Computed values

DFT-PBEsol gives O segregated at the Σ5 (310)[001] symmetric tilt grain boundary in bcc Mo (one solute per 0.78 nm² of boundary area) (remark: the same calculation in r2SCAN missed its lab check) a solute trapping energy at the most stable trap site relative to an interstitial site in bulk Mo, negative if trapped of -2.15 eV.